Computed values

Calculations on a Zn atom (neighbours O at 1.96, 1.96 and 2.08 Å; nearest metal Zn at 2.89 Å; 1.95 Å from the defect) at an O vacancy holding one H (charge 0; as H on metal; the missing O was bonded to 1 Ga and 2 Zn; nearest metals Ga at 1.8 Å, Zn at 1.9 Å, Zn at 2.1 Å, Zn at 2.8 Å and Zn at 3.8 Å) in low-density non-crystalline InGaZnO₄ (mass density 5.24 g/cm³) with HSE06 on r²SCAN geometries (remark: not checked against measurements; a learned potential made the glass; it may ionize in a larger cell; the isotropic part lacks core polarization; this form is never the stable one in HSE06) yield a ⁶⁷Zn isotropic hyperfine parameter A_iso of 254 MHz, a ⁶⁷Zn hyperfine principal value (smallest in magnitude) of 245 MHz, an intermediate-magnitude ⁶⁷Zn A-tensor principal component of 247 MHz and a principal ⁶⁷Zn hyperfine coupling constant of largest magnitude of 269 MHz.